PBEsol predicts that YPtCu₄ (space group F-43m) has an average DOS within approximately ±0.2 eV of the Fermi level of 0.602 states/eV per atom.
PBE predicts that Ru₄Mn (space group R-3m) (under 4.5 GPa pressure) has an average DOS within approximately ±0.2 eV of the Fermi level of 1.198 states/eV per atom, a spin polarization near the Fermi level of -3.27 % and a largest atomic spin magnetic moment of 1.269 μ_B.
revPBE gives Au3Ag3Sn2 (space group Pmm2) (at 2.5 GPa) an average DOS within approximately ±0.2 eV of the Fermi level of 0.303 states/eV per atom.
PBEsol predicts that fluorite-type ScH₂ has an average DOS within approximately ±0.2 eV of the Fermi level of 0.234 states/eV per atom and a mean carrier speed at the Fermi energy of 5.663 10⁵ m/s.
r2SCAN gives W₂MoCrN₄ (space group P-3m1) (-2% axial strain in the [0001] direction) (remark: doubtful: the average over energy may be far from the value at the Fermi level itself, and can even change the other way) an average DOS within approximately ±0.2 eV of the Fermi level of 0.429 states/eV per atom.
PBE predicts that NiPdGeSi (space group Pm) (+2% (100) biaxial strain) has an average DOS within approximately ±0.2 eV of the Fermi level of 0.288 states/eV per atom.
PBEsol predicts that Sr₂HfMnO₆ (space group P4/mmm) (+3% axial strain in the [100] direction) (remark: not the ground state; doubtful) has an average DOS within approximately ±0.2 eV of the Fermi level of 0.184 states/eV per atom and a spin polarization near the Fermi level of 89.02 %.
r2SCAN gives Ti₃MoN₂ (space group Imm2) (-2% (001) biaxial strain) an average DOS within approximately ±0.2 eV of the Fermi level of 0.615 states/eV per atom.
r2SCAN predicts that MoAl (space group Cmmm) has an average DOS within approximately ±0.2 eV of the Fermi level of 0.520 states/eV per atom and a mean carrier speed at the Fermi energy of 6.499 10⁵ m/s.
PBE gives BaSrTiNbO₆ (space group F-43m) an average DOS within approximately ±0.2 eV of the Fermi level of 0.210 states/eV per atom.
LDA gives Pb₂HfNbO₆ (space group P4/mmm) an average DOS within approximately ±0.2 eV of the Fermi level of 0.366 states/eV per atom.
rev-vdW-DF2 gives Ta₂TiVC₄ (space group P2/m) (-2% (010) biaxial strain) an average DOS within approximately ±0.2 eV of the Fermi level of 0.403 states/eV per atom.
AM05 predicts that B20 MnSi (+1.6% axial strain in the [111] direction) has an average DOS within approximately ±0.2 eV of the Fermi level of 0.743 states/eV per atom, a spin polarization near the Fermi level of -29.21 % and a largest atomic spin magnetic moment of 0.902 μ_B. As measured, unstrained MnSi (cubic B20, P213) has an ordered moment of 0.4 μB (for Mn, helimagnetic ordered state).
PBE predicts that Ge2InGaSe5 (space group P3m1) (remark: doubtful) has an average DOS within approximately ±0.2 eV of the Fermi level of 0.096 states/eV per atom.
r2SCAN predicts that TiAl2 (space group Cmmm) has an average DOS within approximately ±0.2 eV of the Fermi level of 0.391 states/eV per atom.
optB88-vdW gives ordered Cu₂Sb₀.₅As₀.₅ (space group P4mm) an average DOS within approximately ±0.2 eV of the Fermi level of 0.348 states/eV per atom.